* Li₂MnGeSe₄ (I4̄2m): DFT-r2SCAN density 3.997 g/cm³, mean distance to the nearest neighbour 2.432 Å, lattice constant a 5.696 Å, lattice constant c 11.71 Å, mean distance from the Li site to its 4 nearest neighbours 2.518 Å
* AgMnF₃ (Pm3̄m): DFT-r2SCAN (remark: doubtful) density 5.315 g/cm³, mean distance to the nearest neighbour 2.217 Å, mean distance from the Mn site to its 6 nearest neighbours 2.048 Å